Calculated properties

Ag(001) on B-ended Ta2B(001) (CuAl2 structure) | r²SCAN+rVV10 | work of interfacial separation per unit area 2.80 J/m^2 | work of adhesion (limited to the metal's work of cohesion) 2.59 J/m^2 | contact angle θ 0 deg | interlayer distance at the interface 1.77 Å
hexagonal Co(0001)/hexagonal GaN(0001)A stack | r²SCAN+rVV10 (remark: this method failed a lab check: work of separation) | interface separation energy 3.18 J/m^2